Simulation summary

| compound | space group | case | theory | remark | result |
|---|---|---|---|---|---|
| RhTaO4 | P2/c | - | DFT-r2SCAN | - | electron effective mass 0.71 m₀ |
| CdHg3STe3 | Amm2 | In substituting for Cd, 1 in 4 | DFT-HSE06 | - | calculated E_LUMO − E_HOMO 0.000 eV |
| thortveitite-type scandium digermanate | C2/m | P_Ge defect, on 1 of 6 sublattice sites | MS1 | doubtful: it includes the strain energy of another functional's geometry | energy of substitution 0.31 eV |
| CsNaPtAs2 | C2/c | neutral Na vacancy, 30-atom cell | DFT-HSE06 | - | calculated largest gap near EF 1.398 eV; calculated E_LUMO − E_HOMO 0.000 eV |